crystal & space group & system & theory & result \\
\hline
Li2SiGe3As6 & P1 & - & hybrid DFT (HSE06) & E_form -0.21 eV atom⁻¹ \\
MgTa2Pd9 & P4/mmm & neutral N_{i}, 24-atom host supercell & HSE12s & density of states within about 0.4 eV of the Fermi energy 0.229 states/eV per atom \\
CaZnPH & P63mc & (11-20) surface, 9.9 Å film & DFT-PBEsol & γ_surf 0.83 J/m2 \\
Pt5Cu & Cmmm & - & DFT (r2SCAN) & a 3.884 angstrom; b-axis length 11.73 angstrom; length of lattice vector c 3.885 angstrom; calculated density 19.49 g/cm³; mean NN distance 2.719 angstrom; separation of the closest pair of atoms 2.704 angstrom \\